DFT results

hexagonal Laves phase GdRu$_{2}$, 99Ru Mössbauer parameters by DFT-r2SCAN => mean isomer shift δ with respect to metallic ruthenium 0.13 mm/s
ScRu$_{6}$Ga$_{5}$ (space group Immm), 99Ru Mössbauer parameters by DFT-r2SCAN => mean isomer shift δ with respect to metallic ruthenium -0.53 mm/s
Ta$_{2}$Ru$_{5}$P (space group Pbam), 99Ru Mössbauer parameters by DFT-r2SCAN => mean isomer shift δ with respect to metallic ruthenium -0.18 mm/s
FeRu$_{2}$Ir$_{3}$ (space group P2$_{1}$/m), 99Ru Mössbauer parameters by DFT-r2SCAN => mean isomer shift δ with respect to metallic ruthenium -0.10 mm/s
Ru$_{5}$Si$_{3}$ (space group Cm), 99Ru Mössbauer parameters by DFT-r2SCAN => mean isomer shift δ with respect to metallic ruthenium -0.44 mm/s
Sr3Ru2O9 (space group P-1), 99Ru Mössbauer spectrum by DFT-r2SCAN => mean isomer shift δ with respect to metallic ruthenium 0.32 mm/s
YZrRu6B4 (space group Pmmm), 99Ru Mössbauer spectrum by DFT-r2SCAN => mean isomer shift δ with respect to metallic ruthenium -0.16 mm/s
La$_{2}$Ru$_{4}$Ge$_{3}$P (space group P4mm), 99Ru Mössbauer parameters by DFT-r2SCAN => mean isomer shift δ with respect to metallic ruthenium -0.45 mm/s
Zr$_{3}$Ru$_{4}$Sn (space group R$\bar{3}$m), 99Ru Mössbauer parameters by DFT-r2SCAN => mean isomer shift δ with respect to metallic ruthenium -0.30 mm/s
Nb6Ru5Pt (space group C2/m), 99Ru Mössbauer spectrum by DFT-r2SCAN => mean isomer shift δ with respect to metallic ruthenium 0.02 mm/s
TaNb$_{6}$Ru$_{5}$ (space group Cmmm), 99Ru Mössbauer parameters by DFT-r2SCAN => mean isomer shift δ with respect to metallic ruthenium 0.02 mm/s
La4Ru3C5 (space group C2/m), 99Ru Mössbauer spectrum by DFT-r2SCAN => mean isomer shift δ with respect to metallic ruthenium -0.04 mm/s